According to r2SCAN+rVV10, the band of the Si-O stretch of OH bonded to Si (mixed with the bend of OH bonded to Si; motion of the slab's own bonds; 5 modes per cell) at the reacting site before the step O-H* + SiH3(NiPr2) → O-SiH3* + HNiPr2 on α-cristobalite SiO2(101) with 4.9 single silanols per nm² (1.6 nm² cell) (remark: such values missed their lab check in r2SCAN+rVV10) has an intensity-weighted harmonic frequency ΣI_iω_i/ΣI_i of 915 1/cm and a harmonic wavenumber ν̃ of the deuterated analogue (D instead of H) of 873 1/cm.